First-principles data

Crystal, Case, Functional, Remark, "Adsorption energy before reaction, E(adsorbed) − E(separated) [eV]", "Overall reaction energy, from separated reactants to separated products [eV]", "E(adsorbed products) − E(separated reactants), before desorption [eV]", E_des of the gaseous product [eV]
α-cristobalite SiO2(101) surface with a single-silanol density of 4.9 nm⁻², "reaction O-Mn(EtCp)* + HCOOH → O-Mn(O2CH)* + EtCpH (co-reactant's ligand exchange; following O-H* + Mn(EtCp)2 → O-Mn(EtCp)* + EtCpH; the grafted Mn is bonded to one O and one OH of the surface), 1.63 nm² cell", HSE06-D3(BJ)//r2SCAN+rVV10, not checked against measurements, -0.96, -0.36, -1.24, 0.88